Computed values

At the DFT (PBE) level, the (0001) surface of corundum-type Ti2O3 (No. 167) (d_slab = 9.3 Å) shows an average nearest-neighbor distance of 1.947 Å, a z_max − z_min of the slab's atomic positions of 8.015 Å and a shortest nearest-neighbor distance of 1.835 Å.